- Mn5O8 (manganese oxide) in No. 166: r2SCAN+U volume magnetization μ_0M 0.68 T
- Am2Br5 in P21/m: r2SCAN+rVV10 volume magnetization μ_0M 0.69 T, spin polarization of the density of states at the Fermi level 100 %
- V3Ni4Pt4 intermetallic in No. 71: r2SCAN meta-GGA volume magnetization μ_0M 0.13 T, spin polarization of the density of states at the Fermi level -28 %
- KCl2F8 in No. 97: r2SCAN meta-GGA volume magnetization μ_0M 0.059 T, spin polarization of the density of states at the Fermi level -100 %
- La7Rh2Te2 in Cm: r2SCAN meta-GGA volume magnetization μ_0M 0.008 T, spin polarization of the density of states at the Fermi level -13 %
- K4Ce3InS8 (potassium cerium indium sulfide) in No. 166: r2SCAN+rVV10 volume magnetization μ_0M 0.078 T, spin polarization of the density of states at the Fermi level 85 %
- CaLaNi in Immm: r2SCAN+rVV10 volume magnetization μ_0M 0.067 T, spin polarization of the density of states at the Fermi level 14 %
- Cs2RbVBr6 in Fm-3m: r2SCAN+U+rVV10 volume magnetization μ_0M 0.063 T